DFT results

Within r2SCAN meta-GGA, the (100) surface of ScZrS (space group P4/nmm) (7.2 Å film) is found to have a work function of 3.28 eV.
Within DFT (PBEsol), SrMnSi (space group P4/nmm) is found to have a density of states within about 0.4 eV of the Fermi level of 0.754 states/eV per atom, a spin polarisation near the Fermi level of -20.76 %, a shear modulus (Hill average) of 25.14 GPa, a Young's modulus (Hill average) of 60.74 GPa, an elastic constant C11 of 87.14 GPa and an elastic constant C12 of 30.65 GPa.
Within r2SCAN meta-GGA, S_As in InGa5P4As2 (space group C222) (1 out of 4) is found to have a substitution energy of 0.55 eV.
Within HSE06 hybrid DFT, a (110)-oriented RuIr4Co3 surface (space group P4/mmm) (3.7-Å-thick slab) is found to have a density of states within about 0.2 eV of the Fermi level of 0.579 states/eV per atom, a spin polarisation near the Fermi level of -16.72 % and a largest spin moment on one atom of 2.248 μB.
Y3In3Se2S4 (space group P1) was studied in r2SCAN meta-GGA, where its long-wavelength refractive index (mean over directions) equals 2.698.
Within r2SCAN meta-GGA, a (001)-oriented AgCu3 surface (space group P4/nmm) (13.7-Å-thick slab) is found to have a work function of 4.33 eV.
magnesium dicarbide (space group P42/mnm) was studied in N12-SX, where its theoretical widest gap near the Fermi level equals 3.926 eV and its theoretical gap between filled and empty levels equals 3.926 eV.
Within BEEF-vdW, a (001)-oriented Ta10W surface (space group C2/m) (12.3-Å-thick slab) is found to have a density of states within about 0.2 eV of the Fermi level of 1.272 states/eV per atom.
Within DFT (PBEsol), a (110)-oriented HfTiNbPd surface (space group P4mm) (6.9-Å-thick slab) is found to have a work function of 4.26 eV.
Within r²SCAN+SOC, a (100)-oriented LaScRhSi2 surface (space group I-4m2) (4.2-Å-thick slab) is found to have a work function of 2.62 eV.
Within MACE-MPA-0+D3(BJ) (machine-learned potential), In4AlGaTe2Se4 (space group Cm) is found to have a volume of 30.0 Å³/atom.
A neutral Lu interstitial in LuF3 (space group Pm-3m) (32-atom cell, Lu-rich) was studied in DFT (PBEsol), where its formation energy equals 4.10 eV.